When SrSbAsO6 (P312, no. 149) is calculated with r2SCAN, the electron Frohlich coupling is 2.06, the electron polaron binding is 128 meV, the electron polaron mass is 0.65 m_e and the mean longitudinal polar phonon is 61 meV.